Computed values

Q: What does r²SCAN give for Al3CuSr in I4mm?
A: The unscreened Drude plasma energy is 5.65 eV, the lowest principal unscreened plasma frequency is 5.57 eV, the energy of the lowest plasmon mode is 12.72 eV, the Q_LSP (−ε′/ε″) at 633 nm is 0.09, the total solar absorptance of an opaque surface is 38 % and the VLT (10 nm film) is 25 %.

Task: estimate the r²SCAN result for La2Mo2Si2C in C2/m.
Answer: unscreened Drude plasma energy 1.88 eV, lowest principal unscreened plasma frequency 1.49 eV, energy of the lowest plasmon mode 15.16 eV, total solar absorptance of an opaque surface 49 %, VLT (10 nm film) 24 % and width of the energy range where the principal components of Re ε differ in sign 0.00 eV

Q: What does r²SCAN give for L21 GaPd2Sc?
A: The unscreened Drude plasma energy is 5.94 eV, the energy of the lowest plasmon mode is 12.97 eV, the Q_LSP (−ε′/ε″) at 633 nm is 0.81, the total solar absorptance of an opaque surface is 40 %, the VLT (10 nm film) is 55 % and the average imaginary part of the interband relative permittivity (800–2500 nm) is 22.

Q: What does r²SCAN give for Au6CaSi2 in P4/mmm?
A: The unscreened Drude plasma energy is 5.56 eV, the lowest principal unscreened plasma frequency is 4.45 eV, the energy of the lowest plasmon mode is 11.78 eV, the Q_LSP (−ε′/ε″) at 633 nm is 0.49, the total solar absorptance of an opaque surface is 36 % and the VLT (10 nm film) is 28 %.

Q: What does r²SCAN+rVV10 give for La6GeP2Se3 in C2/m?
A: The unscreened Drude plasma energy is 3.57 eV, the lowest principal unscreened plasma frequency is 3.40 eV, the energy of the lowest plasmon mode is 11.76 eV, the total solar absorptance of an opaque surface is 67 %, the VLT (10 nm film) is 62 % and the width of the energy range where the principal components of Re ε differ in sign is 0.00 eV.

Task: estimate the r²SCAN result for Ir4NiTi5 in P4/mmm.
Answer: unscreened Drude plasma energy 4.73 eV, energy of the lowest plasmon mode 13.44 eV, total solar absorptance of an opaque surface 44 %, VLT (10 nm film) 17 %, width of the energy range where the principal components of Re ε differ in sign 0.00 eV and average imaginary part of the interband relative permittivity (800–2500 nm) 23

Task: estimate the r²SCAN result for ScNiPtZn in F-43m.
Answer: unscreened Drude plasma energy 5.98 eV, energy of the lowest plasmon mode 5.90 eV, Q_LSP (−ε′/ε″) at 633 nm 0.36, total solar absorptance of an opaque surface 37 %, VLT (10 nm film) 36 % and average imaginary part of the interband relative permittivity (800–2500 nm) 27

Task: estimate the r²SCAN result for BaAuGa in P-6m2.
Answer: unscreened Drude plasma energy 4.03 eV, lowest principal unscreened plasma frequency 2.09 eV, energy of the lowest plasmon mode 7.85 eV, Q_LSP (−ε′/ε″) at 633 nm 0.60, total solar absorptance of an opaque surface 39 % and VLT (10 nm film) 41 %

Q: What does r²SCAN give for NiZr2Mg in P4mm?
A: The unscreened Drude plasma energy is 4.04 eV, the lowest principal unscreened plasma frequency is 3.65 eV, the energy of the lowest plasmon mode is 15.25 eV, the Q_LSP (−ε′/ε″) at 633 nm is 0.25, the total solar absorptance of an opaque surface is 38 % and the VLT (10 nm film) is 21 %.

Q: What does r²SCAN+rVV10 give for Ni2SnTe2 in P63/mmc?
A: The unscreened Drude plasma energy is 4.47 eV, the lowest principal unscreened plasma frequency is 2.77 eV, the energy of the lowest plasmon mode is 17.50 eV, the total solar absorptance of an opaque surface is 41 %, the VLT (10 nm film) is 26 % and the width of the energy range where the principal components of Re ε differ in sign is 0.00 eV.

Q: What does r²SCAN give for Sn3ZnAu4Sr2 in P-4m2?
A: The unscreened Drude plasma energy is 4.94 eV, the lowest principal unscreened plasma frequency is 4.62 eV, the energy of the lowest plasmon mode is 11.38 eV, the Q_LSP (−ε′/ε″) at 633 nm is 0.17, the total solar absorptance of an opaque surface is 37 % and the VLT (10 nm film) is 25 %.

Task: estimate the r²SCAN result for Mg8AuGa2 in Immm.
Answer: unscreened Drude plasma energy 5.07 eV, lowest principal unscreened plasma frequency 4.87 eV, energy of the lowest plasmon mode 12.05 eV, Q_LSP (−ε′/ε″) at 633 nm 0.46, total solar absorptance of an opaque surface 29 % and VLT (10 nm film) 11 %

Q: What does r²SCAN give for AuLuSi in P-6m2?
A: The unscreened Drude plasma energy is 2.11 eV, the lowest principal unscreened plasma frequency is 1.68 eV, the energy of the lowest plasmon mode is 16.46 eV, the total solar absorptance of an opaque surface is 45 %, the VLT (10 nm film) is 20 % and the width of the energy range where the principal components of Re ε differ in sign is 0.06 eV.

Q: What does r²SCAN give for Pt3IrSb8 in R-3?
A: The unscreened Drude plasma energy is 3.13 eV, the energy of the lowest plasmon mode is 17.58 eV, the total solar absorptance of an opaque surface is 49 %, the VLT (10 nm film) is 14 %, the width of the energy range where the principal components of Re ε differ in sign is 0.00 eV and the average imaginary part of the interband relative permittivity (800–2500 nm) is 12.

Q: What does r²SCAN give for Ag5BrCl5 in C2/m?
A: The unscreened Drude plasma energy is 1.95 eV, the lowest principal unscreened plasma frequency is 0.28 eV, the energy of the lowest plasmon mode is 1.61 eV, the above-plasmon transparency window width is 2.53 eV, the total solar absorptance of an opaque surface is 72 % and the VLT (10 nm film) is 97 %.

Q: What does r²SCAN give for Ir6NiV in Fmmm?
A: The unscreened Drude plasma energy is 5.52 eV, the lowest principal unscreened plasma frequency is 4.80 eV, the Q_LSP (−ε′/ε″) at 633 nm is 0.47, the total solar absorptance of an opaque surface is 25 %, the VLT (10 nm film) is 9 % and the width of the energy range where the principal components of Re ε differ in sign is 0.00 eV.